Calculated properties

| Compound | Space group | Method | Remark | E_form [eV per atom] |
|---|---|---|---|---|
| SnSi3CGe3 | Amm2 | SCAN | doubtful: it includes the strain energy of another functional's geometry | 0.45 |
| K3NbO8 | I-42m | WC | doubtful: it includes the strain energy of another functional's geometry | -1.46 |
| Hf3VO8 | P-4m2 | DFT-r2SCAN | doubtful: it includes the strain energy of another functional's geometry | -3.47 |
| Mn2Al8Ge | P21/c | DFT-PBE | - | -0.13 |